Relaxed structures from a DFT study of C on Si's site next to Mg on Si's site in Si3N4 (P63/m)

They can include metastable forms and reference structures, such as a clean host or a free molecule. Learned potentials proposed many of the starting structures, and made any amorphous part.

A periodic cell (CMgN96Si70), relaxed in HSE06:
168
Lattice="0 -13.1593 0 11.3963 -6.5797 0 -3.7988 6.5797 11.6104" pbc="T T T"
N 8.623 -15.326 0.733
Si 5.398 -14.675 0.729
Si 10.038 -14.332 0.71
N 5.165 -12.959 0.722
N 9.013 -11.274 0.723
N 1.384 -11.187 0.722
Si -0.208 -10.502 0.712
N 0.011 -8.792 0.711
N 4.741 -8.838 0.717
Si 1.605 -8.117 0.716
N 1.431 -6.387 0.726
N 8.949 -6.39 0.726
Si 3.607 -3.921 0.734
N 1.096 -2.223 0.699
N 3.821 -2.204 0.732
Si 2.453 -1.151 0.715
Si 7.438 -10.587 0.795
Si 9.32 -8.079 0.795
N 5.186 -4.638 0.763
Mg 6.249 -7.649 0.887
N 7.818 -8.911 1.382
Si 4.016 -9.211 2.148
N 10.371 -17.583 2.167
Si 7.807 -15.839 2.175
N 6.237 -15.112 2.182
N 10.034 -13.4 2.173
N 2.391 -13.349 2.165
Si 5.141 -12.033 2.183
Si 9.862 -11.687 2.177
Si 2.217 -11.619 2.18
N 6.593 -11.126 2.169
N 2.41 -8.552 2.196
N 10.276 -8.381 2.168
Si 1.407 -5.445 2.181
Si 8.958 -5.424 2.178
N 0.034 -4.393 2.177
N 2.788 -4.399 2.194
N 7.574 -4.402 2.192
Si 0.33 -2.691 2.173
N 3.808 -10.943 2.255
Si 5.952 -5.011 2.283
N 5.847 -6.708 2.613
N 7.838 -8.937 2.928
Si 7.445 -10.556 3.53
Si 9.274 -8.087 3.528
N 8.614 -15.356 3.633
Si 5.395 -14.681 3.638
Si 10.017 -14.335 3.632
N 5.193 -12.962 3.639
N 9.001 -11.291 3.624
N 1.369 -11.187 3.628
Si -0.217 -10.501 3.623
N -0.006 -8.791 3.636
Si 1.576 -8.106 3.635
N 1.417 -6.38 3.642
N 8.977 -6.388 3.622
N 3.791 -2.144 3.635
Si 2.427 -1.112 3.632
N 4.83 -8.546 3.675
C 5.543 -7.343 3.718
N 5.156 -4.417 3.687
Si 3.541 -3.838 3.654
N 1.088 -2.21 3.65
N 6.599 -10.922 5.005
N 5.901 -6.799 4.968
N -1.4 -1.992 5.024
Si 5.196 -11.977 5.053
Si 2.218 -11.613 5.079
N 3.818 -10.928 5.055
Si 4.001 -9.218 5.098
N 2.415 -8.543 5.091
N -1.399 -6.813 5.089
Si 1.381 -5.429 5.092
Si 8.971 -5.434 5.069
Si -1.58 -5.095 5.084
Si 5.96 -5.01 5.074
N -0.003 -4.399 5.078
N 2.766 -4.389 5.103
N 7.577 -4.414 5.084
Si 0.214 -2.689 5.066
Si 7.802 -2.687 5.086
N 6.232 -1.96 5.093
N 2.389 -0.175 5.081
N -1.025 2.162 5.076
N 7.573 -8.738 6.368
N 8.611 -15.35 6.535
N 5.236 -12.927 6.508
N 1.382 -11.176 6.53
N 8.963 -11.187 6.515
Si -0.209 -10.494 6.53
Si 7.389 -10.466 6.482
N -0.003 -8.78 6.539
N 4.795 -8.775 6.55
Si 1.583 -8.097 6.546
Si 9.178 -8.092 6.485
Si -1.383 -7.75 6.539
Si 6.152 -7.744 6.456
N 1.414 -6.371 6.547
N 8.992 -6.375 6.517
N 5.161 -4.596 6.545
N 0.998 -2.162 6.514
N 3.794 -2.172 6.545
Si 5.388 -1.499 6.535
Si 2.401 -1.138 6.524
Si 3.576 -3.885 6.552
N 6.58 -10.956 7.941
N 6.186 -6.792 7.916
N -1.399 -1.979 7.941
Si 5.188 -11.994 7.968
N 3.797 -10.974 7.985
Si 3.991 -9.264 8
N 2.42 -8.542 7.993
N -1.42 -6.783 7.977
Si 1.38 -5.412 7.996
Si -1.596 -5.057 7.974
Si 6.004 -5.065 7.977
N -0.006 -4.382 7.968
N 2.78 -4.382 8.009
N 7.592 -4.391 7.981
Si 0.204 -2.662 7.978
Si 7.795 -2.676 7.986
N 6.212 -1.965 7.993
N 2.379 -0.208 7.963
Si -2.419 1.153 7.978
Si 2.202 1.513 7.994
N -1.018 2.17 7.981
Si 7.38 -10.496 9.414
N -0.009 -8.754 9.438
N 7.592 -8.783 9.373
N 4.814 -8.741 9.427
Si 1.588 -8.086 9.444
Si -1.392 -7.726 9.432
Si 6.222 -7.742 9.388
N 1.434 -6.357 9.446
N -2.436 -4.62 9.423
N 5.177 -4.63 9.437
N 1.007 -2.169 9.423
Si -2.214 -1.528 9.409
N -2.39 0.198 9.421
N 5.245 0.217 9.419
N 1.382 2.031 9.427
Si -0.205 2.687 9.432
N -2.792 4.406 9.432
Si 3.601 -3.896 9.462
N 3.802 -2.184 9.53
Si 5.387 -1.504 9.452
Si 2.402 -1.116 9.46
N 2.472 -0.117 10.779
Si 5.144 -12.001 10.874
N 6.576 -11.001 10.874
N 3.806 -10.926 10.897
Si 4.017 -9.229 10.888
N 2.436 -8.525 10.89
N -1.417 -6.784 10.88
N 6.218 -6.813 10.854
Si 1.38 -5.406 10.899
Si -1.587 -5.06 10.874
Si 6.033 -5.097 10.871
N -0.005 -4.399 10.851
N 2.812 -4.378 10.933
N 7.614 -4.405 10.879
Si 0.206 -2.671 10.896
Si 7.83 -2.697 10.889
N -1.399 -1.988 10.855
N 6.222 -1.985 10.912
Si -2.395 1.138 10.882
Si 2.222 1.52 10.877
N -1 2.165 10.886

A periodic cell (CMgN96Si70, charge -1, net moment 1 μB), relaxed in HSE06:
168
Lattice="0 -13.1593 0 11.3963 -6.5797 0 -3.7988 6.5797 11.6104" pbc="T T T"
N 8.62 -15.325 0.731
Si 5.393 -14.666 0.732
Si 10.036 -14.33 0.709
N 5.176 -12.948 0.732
N 8.996 -11.307 0.721
N 1.383 -11.187 0.723
Si -0.208 -10.499 0.714
N 0.009 -8.79 0.71
N 4.711 -8.82 0.719
Si 1.604 -8.116 0.718
N 1.431 -6.386 0.726
N 8.978 -6.383 0.73
Si 3.607 -3.92 0.736
N 1.068 -2.212 0.715
N 3.814 -2.199 0.731
Si 2.436 -1.155 0.721
Si 7.438 -10.525 0.756
Si 9.252 -8.114 0.751
N 5.187 -4.632 0.762
N 7.779 -8.891 0.924
Mg 6.251 -7.661 0.876
N 10.373 -17.568 2.169
Si 7.805 -15.845 2.173
N 6.233 -15.114 2.18
N 10.037 -13.406 2.173
N 2.383 -13.347 2.165
Si 5.171 -12 2.185
Si 9.84 -11.69 2.17
Si 2.221 -11.617 2.181
N 6.596 -11.046 2.177
Si 4.009 -9.206 2.152
N 2.398 -8.556 2.201
N 10.162 -8.463 2.181
Si 1.398 -5.44 2.181
Si 8.972 -5.433 2.176
N 0.022 -4.4 2.177
N 2.788 -4.402 2.193
N 7.578 -4.408 2.192
Si 0.269 -2.688 2.178
N 3.808 -10.939 2.258
Si 5.956 -5.017 2.281
N 5.838 -6.709 2.61
N 7.714 -8.847 3.513
N 8.612 -15.355 3.631
Si 5.391 -14.674 3.634
Si 10.014 -14.333 3.631
N 5.198 -12.955 3.634
N 8.989 -11.294 3.615
N 1.367 -11.188 3.629
Si -0.218 -10.498 3.626
Si 7.433 -10.523 3.587
N -0.009 -8.789 3.646
Si 1.572 -8.104 3.638
Si 9.237 -8.094 3.594
N 1.415 -6.379 3.641
N 9.014 -6.372 3.626
Si 3.543 -3.839 3.65
N 1.067 -2.202 3.641
N 3.785 -2.142 3.63
Si 2.414 -1.115 3.627
N 4.806 -8.536 3.676
C 5.544 -7.348 3.716
N 5.159 -4.415 3.685
N 6.589 -10.976 5.047
N 5.897 -6.8 4.97
Si 5.186 -11.992 5.067
Si 2.213 -11.616 5.08
N 3.812 -10.932 5.059
Si 3.999 -9.221 5.098
N 2.409 -8.547 5.094
N -1.401 -6.807 5.087
Si 1.377 -5.427 5.089
Si 8.974 -5.433 5.069
Si -1.585 -5.085 5.073
Si 5.96 -5.015 5.073
N -0.002 -4.394 5.079
N 2.766 -4.392 5.097
N 7.576 -4.413 5.086
Si 0.224 -2.68 5.079
Si 7.8 -2.687 5.082
N 6.232 -1.955 5.088
N -1.345 -1.95 5.07
N 2.384 -0.179 5.079
N -1.026 2.171 5.082
N 7.579 -8.747 6.413
N 8.613 -15.35 6.53
N 5.208 -12.94 6.52
N 1.378 -11.176 6.531
N 8.967 -11.184 6.516
Si -0.211 -10.491 6.533
Si 7.384 -10.476 6.495
N -0.005 -8.777 6.545
N 4.798 -8.777 6.548
Si 1.581 -8.096 6.546
Si 9.188 -8.093 6.502
Si -1.385 -7.745 6.536
Si 6.162 -7.748 6.453
N 1.409 -6.372 6.542
N 8.984 -6.373 6.522
N 5.162 -4.596 6.543
Si 3.575 -3.89 6.548
N 1.025 -2.18 6.527
N 3.798 -2.179 6.53
Si 5.389 -1.506 6.535
Si 2.411 -1.141 6.526
N 6.185 -6.792 7.915
Si 5.18 -12.001 7.976
N 3.794 -10.973 7.985
N 6.577 -10.968 7.953
Si 3.993 -9.264 7.998
N 2.422 -8.541 7.991
N -1.421 -6.782 7.976
Si 1.378 -5.417 7.993
Si -1.594 -5.055 7.973
Si 6.003 -5.064 7.978
N -0.005 -4.384 7.97
N 2.781 -4.398 7.999
N 7.592 -4.39 7.98
Si 0.214 -2.665 7.985
Si 7.802 -2.676 7.983
N -1.387 -1.974 7.956
N 6.225 -1.961 7.984
N 2.375 -0.206 7.96
Si -2.423 1.152 7.979
Si 2.2 1.513 7.994
N -1.02 2.168 7.982
Si 7.379 -10.498 9.419
N -0.007 -8.756 9.437
N 7.592 -8.784 9.376
N 4.813 -8.739 9.426
Si 1.587 -8.09 9.442
Si -1.387 -7.727 9.431
Si 6.224 -7.741 9.386
N 1.412 -6.369 9.438
N -2.436 -4.622 9.424
N 5.178 -4.628 9.435
N 1.013 -2.174 9.429
Si -2.215 -1.528 9.415
Si 5.393 -1.51 9.447
N -2.392 0.199 9.425
N 5.235 0.215 9.423
N 1.381 2.04 9.424
Si -0.209 2.687 9.433
N -2.769 4.39 9.424
Si 3.594 -3.899 9.457
N 3.806 -2.188 9.464
Si 2.412 -1.121 9.457
N 2.455 -0.11 10.766
Si 5.147 -12.007 10.884
N 6.576 -10.997 10.877
N 3.807 -10.925 10.895
Si 4.015 -9.23 10.888
N 2.433 -8.522 10.891
N -1.424 -6.789 10.882
N 6.224 -6.815 10.85
Si 1.383 -5.412 10.892
Si -1.588 -5.063 10.876
Si 6.027 -5.095 10.877
N -0.008 -4.405 10.851
N 2.804 -4.416 10.905
N 7.612 -4.402 10.879
Si 0.204 -2.674 10.899
Si 7.83 -2.687 10.883
N -1.404 -1.991 10.857
N 6.267 -1.951 10.881
Si -2.401 1.142 10.884
Si 2.222 1.521 10.873
N -1.002 2.166 10.888

A periodic cell (CMgN96Si70, charge -2), relaxed in HSE06:
168
Lattice="0 -13.1593 0 11.3963 -6.5797 0 -3.7988 6.5797 11.6104" pbc="T T T"
N 8.62 -15.325 0.732
Si 5.393 -14.66 0.734
Si 10.036 -14.326 0.713
N 5.18 -12.944 0.735
N 8.989 -11.321 0.725
N 1.384 -11.187 0.725
Si -0.209 -10.499 0.717
Si 7.439 -10.503 0.733
N 7.781 -8.898 0.689
N 0.01 -8.789 0.716
N 4.707 -8.806 0.723
Si 1.605 -8.115 0.722
Si 9.232 -8.134 0.73
N 1.43 -6.385 0.728
N 8.977 -6.385 0.732
Si 3.609 -3.921 0.738
N 1.063 -2.212 0.721
N 3.814 -2.199 0.73
Si 2.431 -1.157 0.724
N 5.188 -4.634 0.765
Mg 6.286 -7.684 0.883
N 10.373 -17.566 2.17
Si 7.805 -15.849 2.173
N 6.234 -15.114 2.18
N 10.039 -13.405 2.178
N 2.382 -13.347 2.165
Si 5.197 -11.978 2.186
Si 9.822 -11.684 2.179
Si 2.228 -11.616 2.182
N 6.603 -11.008 2.175
Si 4.015 -9.202 2.157
N 2.397 -8.556 2.204
N 10.121 -8.481 2.18
Si 1.389 -5.433 2.181
Si 8.976 -5.446 2.182
N 0.013 -4.399 2.178
N 2.788 -4.405 2.193
N 7.581 -4.409 2.191
Si 0.236 -2.679 2.18
N 3.813 -10.937 2.258
Si 5.962 -5.027 2.283
N 5.856 -6.716 2.613
N 8.613 -15.356 3.63
Si 5.391 -14.666 3.631
Si 10.014 -14.33 3.633
N 5.203 -12.949 3.631
N 8.973 -11.288 3.616
N 1.368 -11.187 3.629
Si -0.219 -10.499 3.627
Si 7.429 -10.427 3.605
N 7.686 -8.819 3.635
Si 1.572 -8.103 3.64
Si 9.16 -8.128 3.613
N 1.412 -6.378 3.641
N 9.024 -6.371 3.628
Si 3.546 -3.841 3.649
N 1.059 -2.201 3.637
N 3.785 -2.142 3.626
Si 2.408 -1.119 3.625
N -0.009 -8.789 3.651
N 4.804 -8.535 3.678
C 5.575 -7.363 3.72
N 5.161 -4.422 3.686
N 5.905 -6.804 4.979
Si 5.194 -11.988 5.069
Si 2.214 -11.617 5.08
N 6.582 -10.98 5.061
N 3.81 -10.933 5.062
Si 4.005 -9.221 5.098
N 2.411 -8.547 5.095
N -1.401 -6.802 5.087
Si 1.37 -5.423 5.087
Si 8.976 -5.442 5.065
Si -1.596 -5.073 5.065
Si 5.963 -5.023 5.075
N -0.005 -4.389 5.081
N 2.767 -4.395 5.094
N 7.577 -4.414 5.089
Si 0.216 -2.67 5.082
Si 7.8 -2.69 5.081
N 6.233 -1.952 5.084
N -1.33 -1.931 5.083
N 2.38 -0.181 5.078
N -1.026 2.172 5.085
N 8.617 -15.351 6.526
N 5.198 -12.944 6.523
N 1.378 -11.174 6.53
N 8.965 -11.184 6.519
Si -0.212 -10.49 6.533
Si 7.378 -10.472 6.498
N -0.005 -8.776 6.547
N 7.58 -8.749 6.509
Si 1.582 -8.096 6.545
Si 9.187 -8.101 6.505
Si 6.176 -7.753 6.463
Si -1.384 -7.741 6.534
N 1.406 -6.373 6.539
N 8.98 -6.374 6.525
N 5.164 -4.595 6.544
Si 3.575 -3.892 6.546
N 1.035 -2.189 6.532
N 3.801 -2.182 6.515
Si 5.39 -1.506 6.532
Si 2.414 -1.144 6.526
N 4.799 -8.773 6.55
N 6.179 -6.787 7.924
Si 5.178 -12.004 7.979
N 3.793 -10.972 7.986
N 6.575 -10.977 7.962
Si 3.997 -9.264 7.998
N 2.424 -8.54 7.99
N -1.421 -6.781 7.976
Si 1.376 -5.419 7.991
Si -1.596 -5.052 7.971
Si 6.002 -5.062 7.983
N -0.005 -4.384 7.972
N 2.783 -4.408 7.994
N 7.593 -4.389 7.981
Si 0.218 -2.664 7.988
Si 7.807 -2.676 7.981
N -1.378 -1.97 7.965
N 6.233 -1.956 7.978
N 2.371 -0.204 7.957
Si -2.426 1.149 7.978
Si 2.2 1.513 7.994
N -1.019 2.166 7.983
Si 7.377 -10.5 9.423
N -0.005 -8.759 9.438
N 7.592 -8.786 9.401
N 4.814 -8.739 9.428
Si 1.587 -8.093 9.442
Si -1.382 -7.727 9.429
Si 6.227 -7.74 9.392
N 1.399 -6.375 9.434
N -2.436 -4.623 9.426
N 5.18 -4.621 9.439
N 1.019 -2.178 9.433
N 3.808 -2.188 9.403
Si -2.214 -1.531 9.418
Si 5.395 -1.513 9.444
N -2.393 0.198 9.427
N 5.226 0.214 9.426
N 1.381 2.042 9.424
Si -0.21 2.685 9.434
N -2.754 4.381 9.418
Si 3.591 -3.896 9.455
Si 2.42 -1.124 9.456
N 2.445 -0.113 10.765
Si 5.146 -12.014 10.891
N 6.575 -11 10.881
N 3.806 -10.926 10.894
Si 4.015 -9.232 10.889
N 2.434 -8.52 10.892
N -1.424 -6.791 10.883
N 6.225 -6.812 10.854
Si 1.382 -5.417 10.889
Si -1.587 -5.063 10.877
Si 6.024 -5.09 10.885
N -0.008 -4.405 10.854
N 2.799 -4.439 10.888
N 7.614 -4.399 10.878
Si 0.209 -2.672 10.904
N -1.402 -1.99 10.862
N 6.298 -1.925 10.863
Si -2.404 1.143 10.885
Si 2.221 1.516 10.875
N -1.001 2.164 10.89
Si -3.561 3.898 10.879

A periodic cell (CMgN96Si70), relaxed in DD-r2SCAN (24.8% exact exchange):
168
Lattice="0 -13.1054 0 11.3496 -6.5527 0 -3.7832 6.5527 11.5686" pbc="T T T"
N 8.579 -15.262 0.734
Si 5.367 -14.61 0.731
Si 9.989 -14.273 0.712
N 5.137 -12.901 0.724
N 8.971 -11.226 0.725
N 1.373 -11.14 0.724
Si -0.211 -10.457 0.714
N 0.004 -8.754 0.713
N 4.714 -8.802 0.718
Si 1.592 -8.079 0.718
N 1.418 -6.356 0.728
N 8.905 -6.359 0.728
Si 3.588 -3.903 0.736
N 1.082 -2.213 0.701
N 3.798 -2.192 0.734
Si 2.434 -1.147 0.717
Si 7.402 -10.542 0.796
Si 9.273 -8.04 0.796
N 5.16 -4.616 0.765
Mg 6.216 -7.618 0.888
N 7.78 -8.873 1.375
Si 3.993 -9.172 2.144
N 10.323 -17.508 2.163
Si 7.765 -15.77 2.171
N 6.202 -15.046 2.178
N 2.374 -13.295 2.162
N 9.986 -13.344 2.17
Si 5.115 -11.979 2.179
Si 2.202 -11.572 2.176
Si 9.816 -11.638 2.174
N 6.561 -11.077 2.166
N 3.786 -10.897 2.249
N 2.394 -8.514 2.193
N 10.223 -8.344 2.165
Si 1.396 -5.418 2.178
Si 8.914 -5.397 2.174
N 0.026 -4.373 2.173
N 2.772 -4.378 2.19
N 7.535 -4.38 2.188
Si 0.317 -2.676 2.17
Si 5.922 -4.99 2.277
N 5.82 -6.68 2.606
N 7.797 -8.896 2.927
Si 7.408 -10.511 3.522
Si 9.228 -8.047 3.521
N 8.571 -15.291 3.624
Si 5.365 -14.615 3.63
Si 9.969 -14.276 3.623
N 5.164 -12.904 3.631
N 8.958 -11.241 3.615
N 1.359 -11.14 3.62
Si -0.22 -10.456 3.614
N -0.012 -8.753 3.627
Si 1.563 -8.068 3.626
N 8.932 -6.356 3.614
N 1.404 -6.35 3.632
Si 3.525 -3.822 3.644
N 1.074 -2.199 3.641
N 3.769 -2.134 3.626
Si 2.409 -1.108 3.624
N 4.804 -8.514 3.666
C 5.516 -7.314 3.707
N 5.131 -4.401 3.678
Si 5.168 -11.925 5.04
N 3.795 -10.881 5.042
N 6.567 -10.875 4.992
N 5.874 -6.771 4.955
N -1.403 -1.98 5.01
Si 2.202 -11.567 5.066
Si 3.976 -9.179 5.085
N 2.397 -8.504 5.076
N -1.399 -6.784 5.075
Si 1.371 -5.403 5.077
Si 8.928 -5.407 5.055
Si -1.58 -5.074 5.069
Si 5.93 -4.988 5.06
N -0.01 -4.378 5.064
N 2.751 -4.367 5.088
N 7.539 -4.392 5.071
Si 0.204 -2.675 5.052
Si 7.761 -2.672 5.072
N 6.197 -1.949 5.079
N 2.373 -0.175 5.067
N -1.026 2.157 5.062
N 7.536 -8.701 6.35
Si 6.12 -7.713 6.437
N 8.567 -15.286 6.516
N 5.207 -12.87 6.489
N 1.371 -11.13 6.511
N 8.922 -11.14 6.496
Si -0.212 -10.449 6.51
Si 7.354 -10.423 6.463
N -0.009 -8.742 6.519
N 4.768 -8.738 6.53
Si 1.569 -8.059 6.526
Si 9.133 -8.054 6.466
Si -1.386 -7.717 6.52
N 1.401 -6.34 6.527
N 8.948 -6.344 6.498
N 5.135 -4.576 6.526
Si 3.557 -3.868 6.533
N 0.985 -2.153 6.495
N 3.771 -2.161 6.525
Si 5.359 -1.488 6.516
Si 2.383 -1.134 6.506
Si 5.161 -11.941 7.944
N 6.548 -10.908 7.917
N 6.155 -6.764 7.892
Si -1.595 -5.037 7.95
N -0.013 -4.363 7.943
N -1.402 -1.967 7.916
N 2.363 -0.207 7.939
N 3.775 -10.927 7.961
Si 3.966 -9.223 7.975
N 2.402 -8.504 7.968
N -1.421 -6.756 7.952
Si 1.369 -5.386 7.971
Si 5.974 -5.045 7.952
N 2.763 -4.361 7.984
N 7.555 -4.371 7.957
Si 7.755 -2.662 7.961
Si 0.194 -2.649 7.953
N 6.178 -1.954 7.969
Si -2.415 1.152 7.953
Si 2.188 1.507 7.969
N -1.019 2.165 7.956
N 7.554 -8.744 9.344
Si 7.346 -10.451 9.385
N -0.016 -8.716 9.408
N 4.786 -8.704 9.397
Si 1.573 -8.049 9.414
Si -1.394 -7.694 9.403
Si 6.188 -7.71 9.358
N 1.421 -6.327 9.416
N -2.431 -4.6 9.394
N 5.151 -4.61 9.407
Si 3.581 -3.879 9.432
N 0.994 -2.16 9.392
Si -2.213 -1.517 9.379
Si 5.357 -1.493 9.423
Si 2.384 -1.113 9.43
N -2.387 0.201 9.392
N 5.215 0.221 9.39
N 1.372 2.024 9.397
Si -0.209 2.677 9.402
N -2.789 4.389 9.402
N 3.781 -2.174 9.498
N 2.451 -0.117 10.743
Si 5.119 -11.947 10.84
N 6.545 -10.952 10.84
N -1.418 -6.757 10.845
N 6.186 -6.785 10.819
Si 6.003 -5.076 10.836
Si -1.586 -5.04 10.84
N -0.012 -4.379 10.817
N 7.576 -4.385 10.844
N -1.401 -1.976 10.821
Si -2.39 1.138 10.847
Si 2.206 1.513 10.842
N 3.784 -10.879 10.862
Si 3.991 -9.189 10.853
N 2.416 -8.487 10.855
Si 1.369 -5.381 10.864
N 2.795 -4.357 10.898
Si 0.197 -2.657 10.86
Si 7.789 -2.683 10.854
N 6.187 -1.974 10.878
N -1.001 2.16 10.851

A periodic cell (CMgN96Si70, charge -1, net moment 1 μB), relaxed in DD-r2SCAN (24.8% exact exchange):
168
Lattice="0 -13.1054 0 11.3496 -6.5527 0 -3.7832 6.5527 11.5686" pbc="T T T"
N 8.578 -15.262 0.732
Si 5.366 -14.6 0.732
Si 9.989 -14.271 0.71
N 5.152 -12.89 0.733
N 8.954 -11.259 0.722
N 1.376 -11.14 0.725
Si -0.208 -10.454 0.715
N 0.005 -8.752 0.711
N 4.685 -8.783 0.72
Si 1.592 -8.078 0.719
Si 9.2 -8.079 0.749
N 1.42 -6.355 0.727
N 8.938 -6.351 0.73
Si 3.591 -3.902 0.736
N 1.054 -2.2 0.717
N 3.794 -2.187 0.732
Si 2.418 -1.15 0.722
Si 7.405 -10.47 0.754
N 5.164 -4.612 0.763
N 7.741 -8.851 0.916
Mg 6.222 -7.631 0.87
Si 3.988 -9.166 2.147
N 10.328 -17.492 2.165
Si 7.766 -15.776 2.169
N 6.201 -15.049 2.176
N 9.992 -13.351 2.169
N 2.37 -13.293 2.162
Si 5.148 -11.945 2.181
Si 2.209 -11.57 2.177
Si 9.794 -11.642 2.164
N 6.566 -10.992 2.174
N 2.383 -8.517 2.196
N 10.106 -8.429 2.178
Si 1.389 -5.413 2.176
Si 8.932 -5.407 2.17
N 0.016 -4.38 2.173
N 2.774 -4.381 2.188
N 7.543 -4.387 2.188
Si 0.258 -2.674 2.174
N 3.788 -10.892 2.252
Si 5.93 -4.998 2.274
N 5.819 -6.685 2.603
N 7.679 -8.812 3.55
N 8.57 -15.29 3.621
Si 5.363 -14.609 3.624
Si 9.968 -14.274 3.621
N 5.173 -12.897 3.624
N 8.949 -11.246 3.606
N 1.359 -11.141 3.62
Si -0.219 -10.453 3.616
Si 7.397 -10.491 3.584
N -0.012 -8.751 3.636
Si 1.561 -8.066 3.628
Si 9.203 -8.05 3.59
N 1.405 -6.349 3.631
N 8.971 -6.34 3.617
Si 3.529 -3.823 3.639
N 1.054 -2.191 3.63
N 3.766 -2.132 3.62
Si 2.398 -1.112 3.617
N 4.783 -8.505 3.666
C 5.52 -7.319 3.705
N 5.136 -4.402 3.674
N 3.791 -10.886 5.045
N 6.559 -10.934 5.037
N 5.872 -6.772 4.957
Si 5.159 -11.941 5.054
Si 2.2 -11.57 5.065
Si 3.976 -9.182 5.083
N 2.395 -8.508 5.079
N -1.399 -6.779 5.072
Si 1.37 -5.401 5.073
Si 8.933 -5.405 5.056
Si -1.58 -5.065 5.059
Si 5.933 -4.994 5.058
N -0.006 -4.374 5.064
N 2.753 -4.371 5.081
N 7.541 -4.392 5.072
Si 0.219 -2.667 5.065
Si 7.761 -2.672 5.068
N -1.343 -1.937 5.058
N 6.199 -1.944 5.073
N 2.37 -0.179 5.064
N -1.024 2.165 5.068
N 7.545 -8.711 6.393
Si 6.132 -7.718 6.434
N 8.572 -15.286 6.51
N 5.18 -12.884 6.502
N 1.37 -11.129 6.51
N 8.929 -11.138 6.496
Si -0.212 -10.446 6.513
Si 7.352 -10.434 6.478
N -0.009 -8.739 6.524
N 4.773 -8.741 6.528
Si 1.57 -8.059 6.526
Si 9.146 -8.055 6.484
Si -1.385 -7.713 6.516
N 1.399 -6.342 6.521
N 8.942 -6.342 6.503
N 5.139 -4.576 6.523
Si 3.558 -3.873 6.528
N 1.015 -2.172 6.508
N 3.778 -2.169 6.508
Si 5.361 -1.496 6.515
Si 2.396 -1.137 6.507
N 6.547 -10.921 7.93
N 6.156 -6.765 7.89
Si -1.591 -5.035 7.949
N -0.009 -4.364 7.944
N -1.387 -1.963 7.932
N 2.361 -0.205 7.933
Si 5.155 -11.948 7.952
N 3.774 -10.925 7.96
Si 3.971 -9.223 7.973
N 2.406 -8.503 7.965
N -1.419 -6.755 7.951
Si 1.37 -5.392 7.968
Si 5.975 -5.044 7.953
N 2.767 -4.378 7.973
N 7.557 -4.37 7.955
Si 0.207 -2.652 7.96
Si 7.764 -2.663 7.959
N 6.194 -1.95 7.959
Si -2.416 1.152 7.955
Si 2.187 1.506 7.969
N -1.018 2.163 7.957
N 7.557 -8.746 9.346
Si 7.348 -10.453 9.39
N -0.011 -8.719 9.407
N 4.787 -8.703 9.396
Si 1.575 -8.053 9.412
Si -1.387 -7.696 9.401
Si 6.192 -7.709 9.357
N 1.402 -6.338 9.408
N -2.428 -4.602 9.394
N 5.154 -4.609 9.404
Si 3.577 -3.881 9.426
N 1.003 -2.165 9.398
N 3.787 -2.178 9.425
Si -2.211 -1.517 9.385
Si 5.365 -1.5 9.417
Si 2.397 -1.118 9.426
N -2.386 0.203 9.395
N 5.208 0.219 9.394
N 1.373 2.034 9.393
Si -0.209 2.677 9.403
N -2.764 4.373 9.394
N 2.438 -0.109 10.727
Si 5.125 -11.954 10.849
N 6.547 -10.947 10.842
N -1.422 -6.761 10.847
N 6.194 -6.786 10.815
Si 5.997 -5.073 10.842
Si -1.584 -5.043 10.841
N -0.012 -4.385 10.816
N 7.576 -4.381 10.843
Si 7.79 -2.673 10.847
N -1.404 -1.98 10.822
N 6.235 -1.938 10.845
Si -2.395 1.142 10.849
Si 2.209 1.515 10.837
N 3.788 -10.878 10.858
Si 3.992 -9.19 10.852
N 2.416 -8.484 10.856
Si 1.376 -5.386 10.856
N 2.789 -4.394 10.868
Si 0.197 -2.66 10.862
N -1 2.161 10.852
